{"formula": "AgCu2GaS4", "sg": "I-42m", "case": "P substituting for S, 1 in 16", "xc": "SOGGA11", "density of states within about 0.4 eV of the Fermi level [states/eV per atom]": 0.602}
{"formula": "ordered Ta0.2Nb0.8C", "sg": "R-3m", "case": "neutral C-site vacancy (V_{C}) (site 2 of 3), supercell of 40 atoms", "xc": "HISS", "density of states within about 0.4 eV of the Fermi level [states/eV per atom]": 0.292}
{"formula": "BaNi4SrZn6", "sg": "Amm2", "xc": "vdW-DF2", "density of states within about 0.4 eV of the Fermi level [states/eV per atom]": 0.550}
{"formula": "CoIr2Mo", "sg": "I4/mmm", "xc": "LDA", "density of states within about 0.4 eV of the Fermi level [states/eV per atom]": 1.043, "spin polarisation near the Fermi level [%]": -10.06, "largest spin moment on one atom [μB]": 0.786}
{"formula": "Fe3Ni11PdPt", "sg": "Pmm2", "xc": "r2SCAN", "density of states within about 0.4 eV of the Fermi level [states/eV per atom]": 0.787, "spin polarisation near the Fermi level [%]": -65.02, "largest spin moment on one atom [μB]": 3.267}
{"formula": "Al3Ga2RuSc3", "sg": "P-62m", "xc": "vdW-DF", "density of states within about 0.4 eV of the Fermi level [states/eV per atom]": 0.596}
{"formula": "Al2Co2Ti", "sg": "I4/mmm", "case": "Nb replacing Ti (Nb_{Ti}), 1-in-5 replacement", "xc": "PBEsol", "remark": "doubtful: the average over energy may be far from the value at the Fermi level itself, and can even change the other way", "density of states within about 0.4 eV of the Fermi level [states/eV per atom]": 0.905, "spin polarisation near the Fermi level [%]": -30.85}
{"formula": "Al2Cu3Y", "sg": "P6/mmm", "case": "neutral Cu-site vacancy (V_{Cu}), supercell of 36 atoms", "xc": "HSE06", "density of states within about 0.4 eV of the Fermi level [states/eV per atom]": 0.381}